Simulation summary

With r2SCAN on HSE06 geometries, we obtain for the silicon vacancy in HfO4Si in I4_1/amd (charge -3, spin 1/2, about Cs symmetry, nucleus: Hf with 8 O at 1.97 to 2.42 Å, 2.13 Å from the atom with the most spin) (remark: this charge is never the stable one) an integrated spin magnetization in the atom's Voronoi volume of -0.007 electrons.
With r2SCAN ΔSCF, we obtain for tin at a substitutional site next to selenium at a substitutional site in Si (charge +2, atom: Si with 3 Si at 2.34 to 2.36 Å and 1 Se at 2.48 Å, 2.5 Å from the defect) (remark: such values missed their lab check; one k-point can split like atoms by about 0.3 eV; the frozen core may make Si's shifts 10 to 20% too large; less sure, as charge may have moved towards the hole) a Si 2p core-level shift relative to the perfect crystal of 1.41 eV and a ΔE_B(Si 2p) due to final-state effects (vs. the pristine host) of -0.07 eV.
With r2SCAN meta-GGA, we obtain for a Zn atom (bonded to 4 O at 1.91 to 2.02 Å) in amorphous In-Ga-Zn oxide (In:Ga:Zn = 4:2:3) (defect-free, quenched sample 1) (remark: such values missed their lab check; a learned potential made the glass) a zinc-67 quadrupolar coupling C_Q of -22.6 MHz and a quadrupolar asymmetry parameter η_Q of 0.24.
With rev-vdW-DF2, we obtain for CH3C(CH)OH adsorbed on Rh(211) a minimum adsorbate–surface C–Rh distance of 2.01 angstrom, a longest C-H bond length in the adsorbate of 1.10 angstrom, a length of the longest C-C bond within the adsorbed species of 1.50 angstrom, a carbon–oxygen bond length in the adsorbate of 1.35 angstrom and an oxygen–hydrogen bond length in the adsorbate of 0.99 angstrom.
Calculations on V_O–2F complex near the interface of a-SiO2 on a-InGaZnO4 (a-InGaZnO4 side of interface 1, d = 3.3 Å) with HISS (remark: one site in one model; includes a wider rearrangement of the stack; a lower structure may be missing; not checked against measurements) yield a defect passivation energy, F2 molecule reference, mid-gap Fermi level of amorphous InGaZnO4 (negative = energy released) of -4.71 eV and an energy of the passivation reaction with 2 HF that releases H2 (negative = exothermic), E_F at midgap of amorphous InGaZnO4 of 1.37 eV.
With transition-state theory on ωB97M-V, we obtain for the gas-phase reaction PbEt4 → PbHEt3 + C2H4 (remark: not checked against measurements) a log10 of the high-pressure-limit rate constant in s⁻¹ at 200 °C of -20.3, a log10 of the high-pressure-limit rate constant in s⁻¹ at 300 °C of -14.5 and a log10 of the high-pressure-limit rate constant in s⁻¹ at 400 °C of -10.4.
With PBE0-D3(BJ)/SMD//B3LYP-D4, we obtain for the aqueous cleavage of the Si-N bond of Si(NH2)2-NH in the ring Si(NH2)2NH(SiH2NH) (a cluster model of silicon nitride) by acid hydrolysis with H3O⁺ (3 further explicit waters, etchant at 1 mol/L, associative path) (remark: this method missed its lab check; the change with temperature is unreliable; probably overstates the barrier, as another protonated group would leave first; ωB97M-V's Si-N barriers are far below those from measured etch rates) a log10 of the reaction rate per bond in 1/s from the Eyring equation at 80 °C with 1 M etchant of 9.9 and a log10 of the reaction rate per bond in 1/s from the Eyring equation at 160 °C with 1 M etchant of 9.6.
With DFT-LDA, we obtain for P42/nmc tetragonal ZrO2, La on 6.25% of cation sites, compensating O vacancies on 1.56% of O sites (coherent with the (001) plane of the polar phase at 0% biaxial strain, in its own most stable orientation, one SQS supercell (Zr30La2O63)) (remark: not checked against measurements) a calculated energy band gap (counting any defect levels) of 3.93 eV.